HSE06 run on RbCrSe₂ (R3̄m, rhombohedral), (112̄0) surface plane, 7.6 Å film finished: ionization potential = 4.13 eV